Task: estimate the PW91 result for IrWO<sub>4</sub> (space group Cmmm).
Answer: electronic density of states near the Fermi level (within about 0.2 eV) 0.291 states/eV per atom

Task: estimate the MACE-MPA-0 (machine-learned potential) result for MgHfO<sub>3</sub> (magnesium hafnate) (space group R3m).
Answer: formation energy from the elements -3.01 eV/atom

Q: What does PBE give for NiAs-type PtSb (keeping the MnSb lattice)?
A: The electronic density of states near the Fermi level (within about 0.2 eV) is 0.468 states/eV per atom.

Q: What does PBEsol give for hexagonal diamond Si (space group P63/mmc)?
A: The bulk modulus is 94 GPa.
In the lab, Si (diamond, Fd-3m) shows a bulk modulus of 99 GPa.

Q: What does EAM (force field) give for Mo<sub>3</sub>W (space group C2/m) (-0.5% (010) biaxial strain)?
A: The V/N is 15.7 Å³ per atom.

Task: estimate the PBEsol result for PbGe<sub>3</sub>Se<sub>4</sub> (space group Cm) (+2% (010) biaxial strain, out-of-plane dimension fixed) (remark: doubtful: the gap is so narrow that the bands may be crossed or inverted).
Answer: calculated minimum direct band gap 0.170 eV

Q: What does PBEsol give for zinc-blende SiGe?
A: The longitudinal sound velocity v<sub>l</sub> (polycrystalline) is 6.308 km/s, the polycrystalline transverse sound velocity is 3.772 km/s and the Debye temperature from elastic constants is 447.0 K.

Q: What does GFN1-xTB (tight binding) give for zinc-blende germanium carbide (+1.2% [111] uniaxial strain)?
A: The strain energy is 1.714 meV per atom and the axial stress under uniaxial loading (tensile positive) is 3.664 GPa.